## Si3C [R3m], (11-20) surface, 6.8 Å film
RPBE results
remark: doubtful: it includes the strain energy of another functional's geometry
surface formation energy: 0.78 J/m²

## NbW3 [Cmmm], (010) surface, 4.5 Å film
r2SCAN meta-GGA results
surface formation energy: 3.14 J/m²

## iron disilicide (111) [Fm3̄m, #225], film 6.2 angstroms in thickness
RPBE results
remark: doubtful: it includes the strain energy of another functional's geometry
surface formation energy: 1.20 J/m²

## hcp rhodium metal (0001) [P6₃/mmc, #194], film 8.8 angstroms in thickness
DFT (PBEsol) results
surface formation energy: 2.39 J/m²

## WGeSi (100) [I4mm, #107], film 8.1 angstroms in thickness
SevenNet-l3i5 (machine-learned potential) results
surface formation energy: 2.32 J/m²

## trigonal Te [P3121], (0001) surface, 9.9 Å film
r2SCAN+rVV10 results
remark: doubtful: it includes the strain energy of another functional's geometry
surface formation energy: 0.57 J/m²

## TiMoSi₄ (110) [F222, #22], film 8.1 angstroms in thickness
DFT (PBEsol) results
surface formation energy: 2.58 J/m²

## Cu₂NiSn (100) [Pmn2₁, #31], film 8.5 angstroms in thickness
DFT (PBEsol) results
surface formation energy: 1.25 J/m²

## LaRu₂P₂ (101) [I4/mmm, #139], film 11.3 angstroms in thickness
DFT (PBEsol) results
surface formation energy: 1.74 J/m²

## LiTiO₂ (001) [I4₁/amd, #141], film 4.2 angstroms in thickness
SevenNet-l3i5 (machine-learned potential) results
surface formation energy: 0.82 J/m²

## WAs2 [C2/m], (110) surface, 12.4 Å film
DFT (PBE) results
surface formation energy: 0.98 J/m²

## GaAlSbBi [R3m], (11-20) surface, 6.7 Å film
DFT (PBE) results
surface formation energy: 0.42 J/m²

## Ti4CrFe2Ni [R3m], (11-20) surface, 4.2 Å film
r2SCAN+rVV10 results
remark: doubtful: it includes the strain energy of another functional's geometry
surface formation energy: 2.74 J/m²

## CoFe (010) [P2₁/m, #11], film 11.8 angstroms in thickness
DFT-LDA results
remark: doubtful: it includes the strain energy of another functional's geometry
surface formation energy: 2.89 J/m²

## Ta₂TiGe₂Si₄ (001) [C222, #21], film 6.7 angstroms in thickness
PET-MAD-S 1.6 (machine-learned potential) results
surface formation energy: 2.38 J/m²

## PdSeS (100) [Pca2₁, #29], film 11.6 angstroms in thickness
DFT (PBEsol) results
surface formation energy: 0.65 J/m²